DFT results

Bi2Ti4O11 (C2/c) / a search for surface states (r2SCAN) / computed portion of the bandgap spanned by surface states 0.10 eV / computed extension of filled surface states into the gap from the valence band edge 0.10 eV / computed energy depth to which empty surface states extend into the bandgap 0.00 eV